First-principles data

At the HSE06 on r²SCAN+rVV10 geometries level, 6L MoS2 with layer sequence AbA–BcB–AbA–CaC–AbA–BcB (bottom to top) (bottom-up stacking notation, uppercase anions) (remark: not checked against measurements) shows a layer 5 contribution to the CBM (layers counted from the bottom) of 0.00 % and a layer 6 contribution to the CBM (layers counted from the bottom) of 0.00 %.